Computed values

rev-vdW-DF2 predicts that IrF<sub>6</sub>(ads) on CO-precovered Ir(111) with a CO areal density of 5.8 × 10^14 cm⁻² (in-plane cell area 1.03 nm²) has a shortest Ir(adsorbate)–Ir(surface) bond length of 2.63 Å, a shortest F-Ir distance (adsorbate F, surface Ir) of 2.10 Å and a largest Ir-F bond length inside the adsorbate of 2.18 Å.